Within DFT-r2SCAN, tetragonal Rh2Pd (space group I4/mmm) is found to have a formation energy of 0.07 eV per atom. triclinic MgAg5Bi2Se8 (space group P1) (close dopant pair) was studied in DFT-HSE06 (remark: doubtful: it includes the strain energy of another functional's geometry), where its E(pair) − E(isolated defects) equals -0.069 eV. Bi substituting for Te in 1T-NbTe2 (space group P-3m1) (5.56% Bi) was studied in DFT-r2SCAN (remark: doubtful: the cells may differ in a second way, such as a distortion that only some of them made, so their differences needn't come from the stated change), where its near-Fermi-level density of states (DOS, window half-width ≈ 0.4 eV) equals 0.451 states/eV per atom. Within DFT-r2SCAN, triclinic Co5Ni7B4 (space group P1) (remark: doubtful: the cells may differ in a second way, such as a distortion that only some of them made, so their differences needn't come from the stated change) is found to have an avg. NN distance rNN of 2.084 Å, a mean interatomic distance between nickel and its 2 nearest neighbouring atoms of 2.108 Å and a mean interatomic distance between cobalt and its 2 nearest neighbouring atoms of 2.131 Å. The (110) surface of MgTiAuAg (space group F-43m) (6.8 Å film) was studied in MACE-MPA-0 (machine-learned potential), where its specific surface energy equals 1.10 J/m2. Within MACE-MPA-0 (machine-learned potential), orthorhombic Au3Ga2Al (space group Pmmn) is found to have a formation energy of -0.26 eV per atom. A (110) slab of D03 Ta3W (9.2-Å-thick slab) was studied in EAM (force field), where its specific surface energy equals 2.11 J/m2. Within DFT-r2SCAN, a substitutional chromium impurity at the hafnium site in t-hafnium(IV) oxide (1/8 substitution) is found to have a total spin magnetic moment of the cell of 2 Bohr magnetons and a largest atomic spin magnetic moment of 1.730 Bohr magnetons. Within DFT-PBEsol, In substituting for Al (next to 12 Al) in Cu2Al5 (space group R-3m) (1 in 35) is found to have a near-Fermi-level density of states (DOS, window half-width ≈ 0.4 eV) of 0.354 states/eV per atom. A substitutional fluorine impurity at the oxygen site in trigonal lutetium oxysulphide (space group P-3m1) (1/12 substitution) was studied in DFT-HSE06, where its theoretical ε(lowest unoccupied) − ε(highest occupied) equals 0.000 eV. The (100) surface of GaAl2PSb2 (space group Imm2) (10.5 Å film) was studied in DFT-HSE06, where its specific surface energy equals 0.61 J/m2. A neutral tellurium-site vacancy in a sheet of GeTiTe3 (30-atom supercell, elemental reference states) was studied in DFT-PBEsol, where its defect formation energy equals 1.33 eV. A (100) slab of tetragonal Ir2CuO6 (space group P42/mnm) (6.7-Å-thick slab) was studied in HISS, where its theoretical energy band gap equals 0.00 eV. Hf2Cu2Ga (space group P4/mbm) was studied in DFT-r2SCAN, where its theoretical energy band gap equals 0.00 eV. Ba2Sb2AsP3 (space group P1) was studied in LAK, where its near-Fermi-level density of states (DOS, window half-width ≈ 0.4 eV) equals 0.045 states/eV per atom. Within DFT-r2SCAN, a substitutional silver impurity at the silicon site (site 1 of 2) in alpha-trisilicon tetranitride (space group P31c) (1/24 substitution) is found to have a total spin magnetic moment of the cell of 1 Bohr magnetons and a largest atomic spin magnetic moment of 0.266 Bohr magnetons. Within PET-OMAD-S (machine-learned potential), a (11-20) slab of CuPt-ordered InGaSb2 (8.9-Å-thick slab) is found to have a specific surface energy of 0.43 J/m2. A substitutional silver impurity at the gold site in rhombohedral HfAuN (space group R-3m) (1/8 substitution) was studied in vdW-DF2, where its substitutional energy equals 0.72 eV. A (100) slab of tetragonal Fe2ZnAl (space group I-4m2) (5.4-Å-thick slab) was studied in DFT-HSE06 (remark: doubtful: it includes the strain energy of another functional's geometry), where its specific surface energy equals 1.64 J/m2. Within r2SCAN+rVV10, a substitutional cadmium impurity at the ruthenium site in B20 RuGe (space group P213) (1/16 substitution) is found to have a theoretical ε(lowest unoccupied) − ε(highest occupied) of 0.000 eV. A neutral iron-site vacancy (9-fold site) in trigonal Fe6Ga2B (space group P31m) (27-atom supercell, elemental reference states) was studied in DFT-PBEsol, where its defect formation energy equals 1.25 eV. Within DFT-PBEsol, tetragonal Mg4MnPd5 (space group P4/mmm) (remark: not the ground state) is found to have a bulk modulus of 113 GPa. Within DFT-HSE06, the (100) surface of Sr2ZnNAs (space group P21/m) (19.5 Å film) is found to have a CBM depth below vacuum of 1.39 eV. A (110) slab of orthorhombic YNiCu (space group Pmma) (9.4-Å-thick slab) was studied in DFT-HSE06, where its theoretical energy band gap equals 0.00 eV.